DFT results

amorphous InGaZnO₄ with 6.9 OH/nm², band of the bend of OH bonded to Ga (the higher in wavenumber of 2 such; one mode per cell) at the reacting site before the step O-H* + Si(OEt)4 → O-Si(OEt)3* + EtOH, 1.2 nm² per periodic cell
functional: rev-vdW-DF2
remark: such values missed their lab check in r2SCAN+rVV10; one small patch, and a learned potential made the glass
harmonic frequency ω: 872 cm-1